Formula & Symmetry & System & Theory & V/N [Å³ per atom] \\
\hline
copper tin antimonide (Cu$_2$SnSb) & Amm2, #38 & - & GGA-PBEsol & 18.1 \\
Nb$_3$Mn$_5$Co$_3$Zn intermetallic & P3m1, #156 & - & GGA-PBEsol & 12.2 \\
BaPb$_3$ intermetallic & R$\bar{3}$m, #166 & +2.25% uniaxial deformation along [0001] & GGA-PBEsol & 33.0 \\
magnesium cadmium mercury sulfide (MgCd$_2$Hg$_2$S$_5$) & R3m, #160 & under 6 GPa pressure & r²SCAN & 23.1 \\